First-principles data

monoclinic Fe(BF4)2 (C2/m, monoclinic)
functional: r²SCAN+U+rVV10
remark: without LO-TO splitting
ω_max(Γ): 1229 cm-1

orthorhombic Y2AlSi2 (Immm, orthorhombic)
functional: r²SCAN
dω/dP of the highest-frequency phonon: 6.8 cm-1/GPa
γ_i of the highest-frequency mode: 1.69
min. Grüneisen γ (modes ≥ 50 cm-1): 0.99
B: 91 GPa